DFT results

Crystal & System & Method & Remark & Shortest non-bonded adsorbate Mo to surface O distance [Å] \\
\hline
adsorption structure of Mo(C$_{6}$H$_{6}$)$_{2}$ on bare, non-hydroxylated α-MoO$_{3}$(010) & coverage 0.77 per nm², intact & r2SCAN+rVV10 & the gap nearly closes, so it's sensitive to the cell and method; at best metastable, as a reacted form is lower in r2SCAN+rVV10 & 3.75 \\